DFT results

Formula & Functional & Result \\
\hline
SiClF3 adsorbed on Si-terminated ZrSi2(021) (axes c < a < b) & rev-vdW-DF2 & F-Si bond length within the adsorbate 1.58 Å; Si-Cl bond length within the adsorbate 2.02 Å \\
SiClF3 adsorbed on Si-terminated NiSi2(111) & rev-vdW-DF2 & F-Si bond length within the adsorbate 1.58 Å; Si-Cl bond length within the adsorbate 2.01 Å \\
SiF4 on the Ru/Si-terminated CsCl-type RuSi(110) surface & rev-vdW-DF2 & F-Si bond length within the adsorbate 1.57 Å \\
SiCl3F adsorbed on Si-terminated Mo3Si(110) & rev-vdW-DF2 & F-Si bond length within the adsorbate 1.59 Å; longest Si-Cl bond length within the adsorbate 2.04 Å \\